| Crystal | Space group | System | Functional | Remark | Result |
|---|---|---|---|---|---|
| BaCaAg₂Si₂ | Pmm2, No. 25 | - | RPBE | doubtful: it relaxed to a cell whose proportions differ from the given one's by over 8% | D(E) averaged from about 0.2 eV below to about 0.2 eV above EF 0.532 states/eV per atom |
| PdPtSi₂ | Pmn2₁, No. 31 | (001) in-plane biaxial strain of +1% | PBE | - | D(E) averaged from about 0.2 eV below to about 0.2 eV above EF 0.262 states/eV per atom; strain energy per atom 1.918 meV per atom; mean biaxial stress (tension positive) 2.178 GPa |
| MnCo₂ | P3̄m1, No. 164 | - | PBEsol | - | D(E) averaged from about 0.2 eV below to about 0.2 eV above EF 1.550 states/eV per atom; ⟨vF⟩ 2.838 10⁵ m/s |
| WReSe4 | P-6m2 | on the lattice of WReS4 | rev-vdW-DF2 | - | D(E) averaged from about 0.2 eV below to about 0.2 eV above EF 0.462 states/eV per atom |
| B2 LuAu | Pm3̄m, No. 221 | (001) in-plane biaxial strain of +2% | LAK | doubtful: the k-mesh, or the interpolation on it, may be too coarse | D(E) averaged from about 0.2 eV below to about 0.2 eV above EF 0.472 states/eV per atom |
| AgInSn2 | P-6m2 | -3% uniaxial strain along [11-20], other dimensions held | r2SCAN | - | D(E) averaged from about 0.2 eV below to about 0.2 eV above EF 0.416 states/eV per atom; strain energy per atom 5.202 meV per atom; uniaxial stress σ (positive in tension) -2.006 GPa |
| β-FeSe | P4/nmm | - | rVV10 | not the ground state; doubtful | D(E) averaged from about 0.2 eV below to about 0.2 eV above EF 0.795 states/eV per atom; ⟨vF⟩ 2.382 10⁵ m/s |
| ordered Zr₀.₅Ti₀.₅Si | Pmn2₁, No. 31 | (010) in-plane biaxial strain of +0.8% | PBE | - | D(E) averaged from about 0.2 eV below to about 0.2 eV above EF 0.303 states/eV per atom; strain energy per atom 1.669 meV per atom; mean biaxial stress (tension positive) 2.127 GPa |
| WAl | Cmmm, No. 65 | - | PBEsol | - | D(E) averaged from about 0.2 eV below to about 0.2 eV above EF 0.469 states/eV per atom; ⟨vF⟩ 7.205 10⁵ m/s |
| Fe4Co | Fmmm | +1.5% uniaxial strain along [100] | PBEsol | doubtful | D(E) averaged from about 0.2 eV below to about 0.2 eV above EF 1.002 states/eV per atom |
| ordered Al₀.₇₅In₀.₂₅ | I4/mmm, No. 139 | (001) in-plane biaxial strain of -2% | LDA | - | D(E) averaged from about 0.2 eV below to about 0.2 eV above EF 0.418 states/eV per atom |
| PdPtSbBi | P3m1, No. 156 | [112̄0]–[0001] shear strain: +1.8% | PBE | - | D(E) averaged from about 0.2 eV below to about 0.2 eV above EF 0.555 states/eV per atom; ⟨vF⟩ 6.989 10⁵ m/s; strain energy per atom 0.665 meV per atom; shear stress component 0.521 GPa |
| HfNb₂CN₂ | Imm2, No. 44 | - | PBE | - | D(E) averaged from about 0.2 eV below to about 0.2 eV above EF 0.309 states/eV per atom |
| ZrAg | P4/mmm, No. 123 | - | PBEsol | - | D(E) averaged from about 0.2 eV below to about 0.2 eV above EF 0.942 states/eV per atom; ⟨vF⟩ 5.314 10⁵ m/s; isotropic shear modulus μ (Hill approximation) 36.60 GPa; E_VRH 99.30 GPa; energy difference ΔE with respect to the P4/nmm phase 82.18 meV per atom; Poisson's ratio (Hill) 0.357 |
| A15 Nb₃Ge | - | - | WC | - | D(E) averaged from about 0.2 eV below to about 0.2 eV above EF 1.373 states/eV per atom |
| Zr₂Rh₄AlBi | R3̄m, No. 166 | - | PBEsol | - | D(E) averaged from about 0.2 eV below to about 0.2 eV above EF 0.404 states/eV per atom |